DFT results

We ran LDA on a sheet of SnCdSSe (remark: doubtful) and found that its ionization energy is 4.64 eV.
When a nanosheet of Cl₂Zn is calculated with HSEsol, the ionization energy is 8.77 eV.
When a nanosheet of HfSSe is calculated with PBEsol, the ionization energy is 5.72 eV.
We ran HSEsol on a nanosheet of GePb₃SSe₂Te (uniaxially strained by +1.5% along a shortest lattice vector) (remark: doubtful) and found that its ionization energy is 4.98 eV.
When a sheet of SnBiSbTe4 (+1% uniaxial strain in its plane, at right angles to a shortest lattice vector) is calculated with PBE, the ionization energy is 5.08 eV.
We ran LDA on a nanosheet of ordered Sn₀.₅Ge₀.₅S (in-plane uniaxial ε = +1.5%, ⊥ shortest lattice translation, other dimensions kept constant) and found that its ionization energy is 5.18 eV.
When a nanosheet of BiSbSeTe₂ is calculated with LDA (remark: doubtful), the ionization energy is 5.23 eV.
When a nanosheet of H₂O₂Zn is calculated with HSE06, the ionization energy is 5.12 eV.
When a nanosheet of ordered W₀.₅Mo₀.₅S₂ is calculated with HSEsol, the ionization energy is 6.29 eV.
When a nanosheet of ordered W₀.₅Mo₀.₅Se₀.₅STe₀.₅ (uniaxially strained by +1.6% along a shortest lattice vector) is calculated with PBE (remark: doubtful), the ionization energy is 5.74 eV.
When a nanosheet of BiSbTe₃ (both in-plane lattice constants changed by +3%) is calculated with HSE06@PBE, the ionization energy is 5.48 eV.
When a nanosheet of IInTe is calculated with RPBE, the ionization energy is 6.01 eV.
We ran PBE on a nanosheet of SSeZr and found that its ionization energy is 6.62 eV.
When a nanosheet of ClCuTe₂ is calculated with r2SCAN, the ionization energy is 5.17 eV.
We ran PBE0@PBE on a sheet of PbSeO3 (-0.75% biaxial strain in its plane) and found that its ionization energy is 7.18 eV.
We ran HSE06 on a sheet of Sc2Pb2S5 and found that its ionization energy is 6.57 eV.